Simulation summary

Calculations on Bi2GaIn (space group R3m, rhombohedral) with vdW-DF3-opt1 yield a volume of 35.1 A^3/atom.
Calculations on Fe2BiSbO8 (space group Immm) with PBEsol (remark: not the ground state; doubtful) yield a formation energy per atom of -1.18 eV per atom.
With PET-OMAD-S (machine-learned potential), we obtain for Ge3Pb2SiSn4 (space group R3m, rhombohedral) a K0 of 43 GPa.
With HISS, we obtain for Hf2N3Ti (space group Immm, orthorhombic) a DOS within ~0.2 eV of EF of 0.301 states/eV per atom.